RPBE//r²SCAN+rVV10 run on HfF4(100) surface with one added formula unit of HfF4, reaction Hf* + 4 F* + 4 Hacac(g) → Hf(acac)4(g) + 4 HF(g) at the added Hf atom (originally bonded to 6 F), 1.52 nm² cell (remark: r2SCAN+rVV10 missed its lab check on which materials etch) finished: ΔE_rxn per atom removed (overall reaction) = 1.77 eV
r²SCAN+rVV10 run on amorphous-phase Al2O3, θ(F) = 7.2 nm⁻², reaction Al* + 3 F* + Si(CH3)3(OCH3)(g) → Al vacancy + AlF2(OCH3)(g) + SiF(CH3)3(g) at a top Al atom (originally bonded to 2 O and 2 F), 1.11 nm² cell (remark: this method missed its lab check on which materials etch; one patch of a glass that a learned potential made; the surface is metastable, as it has a lower form) finished: ΔE_rxn per atom removed (overall reaction) = 3.26 eV